Computed values

According to r2SCAN with HSE06 band edges, As on the Sn site in half-Heusler HfNiSn (defect formation energy minimized over growth conditions) (remark: further charges may be stable) has a formation energy at the VBM for charge state +1 of -0.17 eV and a formation energy at the VBM for charge state 0 of 0.29 eV.
According to r2SCAN+rVV10 with HSE06 band edges, the Mo vacancy in Cu2MoS4 [P-42m, tetragonal] (defect formation energy minimized over growth conditions) has a formation energy at the VBM for charge state +1 of 1.65 eV, a formation energy at the VBM for charge state 0 of 1.95 eV, a formation energy at the VBM for charge state -1 of 3.61 eV and a formation energy at the VBM for charge state -2 of 5.83 eV.
At the r2SCAN with HSE06 band edges level, substitutional Ba in Si (defect formation energy minimized over growth conditions) shows a formation energy at the VBM for charge state +2 of 4.20 eV, a formation energy at the VBM for charge state +1 of 4.23 eV, a formation energy at the VBM for charge state 0 of 4.65 eV, a formation energy at the VBM for charge state -1 of 5.63 eV and a formation energy at the VBM for charge state -2 of 7.00 eV.
At the r2SCAN+rVV10 with HSE06 band edges level, Ge on As's site in K3BAs2 [C2/c] (in the growth that favours it most) (remark: further charges may be stable) shows a formation energy at the VBM for charge state 0 of 1.24 eV and a formation energy at the VBM for charge state -1 of 2.67 eV.
According to r2SCAN with HSE06 band edges, the Ag vacancy in Ag2S4SiSr [I222, orthorhombic] (defect formation energy minimized over growth conditions) (remark: Its formation energy is below zero at every Fermi level, so either the crystal takes up this defect in bulk, or a competing phase that would limit it isn't listed) has a formation energy at the VBM for charge state 0 of -0.11 eV and a formation energy at the VBM for charge state -1 of -0.07 eV.
According to r2SCAN with HSE06 band edges, Sc on the Mg site in CsH3Mg [R-3m, rhombohedral] (Wyckoff 6c, x = 0, y = 0, z = 0.38, at equilibrium with the competing phases the host would decompose into) has a formation energy at the VBM for charge state +1 of -1.32 eV, a formation energy at the VBM for charge state 0 of 1.48 eV and a formation energy at the VBM for charge state -1 of 5.76 eV.
According to r2SCAN+rVV10 with HSE06 band edges, interstitial H in CsKS3Zr [C2/c, monoclinic] (defect formation energy minimized over growth conditions) (remark: further charges may be stable) has a formation energy at the VBM for charge state +1 of -0.48 eV and a formation energy at the VBM for charge state -1 of 3.40 eV.
According to r2SCAN with HSE06 band edges, O on the P site in Ga2PSb [I-42d, tetragonal] (defect formation energy minimized over growth conditions) has a formation energy at the VBM for charge state +1 of 1.50 eV, a formation energy at the VBM for charge state 0 of 2.40 eV, a formation energy at the VBM for charge state -1 of 2.77 eV, a formation energy at the VBM for charge state -2 of 4.68 eV and a formation energy at the VBM for charge state -3 of 6.25 eV.